- Zn2BeS2Se(010) (No. 44), thickness t = 5.6 Å: PBE0@PBE calculated smallest direct gap 4.291 eV
- nevskite (BiSe), Sb_{Bi} (site 2 of 3), substitution level 1/18: PBE+D3(BJ) substitution energy 0.33 eV